First-principles data

* FeNiSi2 [R3]: DFT (PBE) net moment 0.0 μB/atom
* La3Ag3Bi4 [I-43d]: DFT (PBE) net moment 0.0 μB/atom
* Eu3Ga2As4 [C2/c]: DFT (PBE) net moment 2.3 μB/atom
* nordenskiöldine (CaSn(BO3)2): hybrid DFT (HSE06) net moment 0.0 μB/atom
* Cs5TlTe2S [Pm]: optB86b-vdW net moment 0.0 μB/atom
* a-type potassium trifluorocuprate(II) [I4/mcm]: hybrid DFT (HSE06) net moment 0.0 μB/atom
* OsSeS [Pca2_1]: DFT (r2SCAN) net moment 0.0 μB/atom
* CrTi2O5 [Cc]: r²SCAN+U net moment 0.0 μB/atom
* Sr2AuP [P2_1/m]: DFT (r2SCAN) net moment 0.0 μB/atom
* Li2ZnAl2S5 [C2]: DFT (r2SCAN) net moment 0.0 μB/atom
* Pa3RhPt2P3 [P-6m2]: DFT (r2SCAN) net moment 0.0 μB/atom
* Tl2HgTiSe4 [P2/m]: r²SCAN+rVV10 net moment 0.0 μB/atom